TiOF$_{2}$ (P3$_{1}$21); r2SCAN+rVV10; mass density 3.09 g cm⁻³; energy relative to the most stable decomposition products -40 meV/atom; atomisation energy per atom 5.97 eV/atom; vs expt.: TiOF2 (cubic, Pm-3m): density = 3.09 g/cm³ (X-ray diffraction)